{"formula": "HfSnS4", "sg": "P3m1", "case": "+1.5% uniaxial strain along [1-100]", "xc": "HSE06+D3", "average transverse strain [%]": -0.288}
{"formula": "Zr3S5Te", "sg": "P3m1, no. 156", "case": "uniaxial strain ∥ [11-20]: +3%", "xc": "r²SCAN+D3(BJ)", "average transverse strain [%]": -0.623}
{"formula": "TaInS2", "sg": "P-6m2, no. 187", "case": "uniaxial strain ∥ [0001]: +1.2%", "xc": "r²SCAN", "average transverse strain [%]": -0.010}
{"formula": "GaAl2P3", "sg": "I-4m2", "case": "+1.2% uniaxial strain along [001]", "xc": "r²SCAN", "average transverse strain [%]": -0.374}
{"formula": "Mg4SSe2Te", "sg": "P-4m2, no. 115", "case": "uniaxial strain ∥ [110]: -1.6%", "xc": "r²SCAN", "average transverse strain [%]": 0.673}
{"formula": "MgCdSe2", "sg": "R3m", "case": "-2.4% uniaxial strain along [0001]", "xc": "HSE", "average transverse strain [%]": 0.689}
{"formula": "LaPtGe3", "sg": "I4mm, no. 107", "case": "uniaxial strain ∥ [001]: +1.5%", "xc": "r²SCAN", "average transverse strain [%]": -0.443}
{"formula": "VCrIr3Mn3", "sg": "P-6m2, no. 187", "case": "uniaxial strain ∥ [11-20]: +2%", "xc": "GGA-PBEsol", "average transverse strain [%]": -0.555}
{"formula": "IrCu8", "sg": "I4/mmm, no. 139", "case": "uniaxial strain ∥ [110]: +0.75%", "xc": "r²SCAN", "average transverse strain [%]": -0.319}
{"formula": "ordered W0.5Mo0.5S2", "sg": "P-6m2, no. 187", "case": "uniaxial strain ∥ [11-20]: -1%", "xc": "r²SCAN+D3(BJ)", "average transverse strain [%]": 0.192}
{"formula": "AcZn2VN4", "sg": "I-42m, no. 121", "case": "uniaxial strain ∥ [001]: -1%", "xc": "r²SCAN", "average transverse strain [%]": 0.296}
{"formula": "L10 CoPt", "sg": "P4/mmm", "case": "-2% uniaxial strain along [001]", "xc": "r²SCAN", "average transverse strain [%]": 0.641}
{"formula": "ZrHf2SSe5", "sg": "P3m1", "case": "-1% uniaxial strain along [11-20]", "xc": "r²SCAN+rVV10", "average transverse strain [%]": 0.189}
{"formula": "Sn3PtS6Se2", "sg": "P3m1, no. 156", "case": "uniaxial strain ∥ [11-20]: -1.2%", "xc": "r²SCAN+D3(BJ)", "average transverse strain [%]": 0.355}
{"formula": "21R-SiC", "sg": "R3m, no. 160", "case": "uniaxial strain ∥ [1-100]: +1.2%", "xc": "r²SCAN", "average transverse strain [%]": -0.160}
{"formula": "HfSn3O8", "sg": "P-4m2", "case": "-1% uniaxial strain along [001]", "xc": "r²SCAN", "average transverse strain [%]": 0.312}